Computed values

HSE06 predicts that TiSi2C3 (P3m1, No. 156) (pressure: 5 GPa) has a computed smallest direct gap of 2.015 eV.

r²SCAN predicts that Co2CuSi2 (P4/mbm) has a resistivity from phonons at 300 K (in the basal plane) of 12.81 μΩ cm, a resistivity from phonons at 300 K (along c) of 14.51 μΩ cm, an electron-phonon coupling constant λ of 0.148 and an electrons' mean free path at 300 K of 14.72 nm.

MACE-MPA-0 (machine-learned potential) gives Sc3Y2N5 (R3m, No. 160) a lowest optical phonon at the zone centre (negative if imaginary) of 49.51 cm⁻¹.

PBEsol predicts that PdPtTiY (F-43m, No. 216) has a density of states within about 0.2 eV of the Fermi level of 1.133 states/eV per atom and a mean Fermi velocity of 3.266 10⁵ m/s.

LDA gives TiGeS2Se2 (C2/m, No. 12) (in the SiGeS2Se2 lattice) a density of states within about 0.2 eV of the Fermi level of 0.255 states/eV per atom.

r²SCAN predicts that Rh2Fe2Ba2As3P (C2, No. 5) has a density of states within about 0.2 eV of the Fermi level of 0.445 states/eV per atom.

r²SCAN+D3(BJ)-ATM predicts that TaScO4 (I-4m2, No. 119) has a computed smallest direct gap of 3.550 eV.

HSE06 predicts that GaAlB2N4 (Pm) (+1.5% biaxial strain in the (010) plane) has a computed band gap of 5.0 eV.

RPA@r²SCAN predicts that Pt3In (Cmmm) has an energy relative to the Pm-3m structure of 91.27 meV/atom.

PBEsol predicts that SnZn2S2Se (P3m1, No. 156) has a volume of 23 Å³ per atom.

LDA predicts that Hf2Nb2Cu (I4/mmm) has a density of states within about 0.2 eV of the Fermi level of 1.004 states/eV per atom.

RPA@PBEsol gives MnRu2Sb (Fm-3m) (remark: doubtful: it includes the strain energy of another functional's geometry) a formation energy of -0.2 eV per atom.

PBEsol gives BeZn2CdS4 (P-42m) an electron effective mass of 0.21 electron masses.

r²SCAN+SOC gives W4Mo (Fmmm) (+2.4% uniaxial strain along [010]) a computed band gap of 0.0 eV.

PBEsol gives PbZr3O8 (I-42m, No. 121) a shear modulus (Hill average) of 48.28 GPa, a Young's modulus (Hill average) of 132.9 GPa, an elastic constant C11 of 405.4 GPa, an elastic constant C12 of 129.2 GPa, an elastic constant C13 of 82.04 GPa and an elastic constant C33 of 269.0 GPa.

PET-OMAD-S (machine-learned potential) predicts that TaSi2 (Cmcm, No. 63) (remark: doubtful: it relaxed to a cell whose proportions differ from the given one's by over 8%; without LO-TO splitting) has a highest zone-center phonon of 441 cm⁻¹.